According to PBE0@PBE, trirutile ZnTa2O6 (-0.8% uniaxial strain parallel to [110]) has a calculated direct band gap of 5.407 eV. When unstrained ZnTa2O6 (Pbcn) is measured, the band gap is 4.36 eV.
According to PET-OMAD-S (machine-learned potential), the silver magnesium arsenide AgMg4As3 (space group P-6m2, No. 187) has a formation energy of -0.21 eV/atom.